Task: estimate the r2SCAN+rVV10 result for the etch step NF3(g) → F (on 3 Mo) + NF2 (on 1 Mo) (NF3 breaking its N-F bond) on bare Mo(110) surface (1.12 nm² surface cell).
Answer: fluorine-nitrogen distance in the transition-state geometry, for the bond that breaks 1.52 Å and lower bound for the TS imaginary mode (magnitude) 387 cm^-1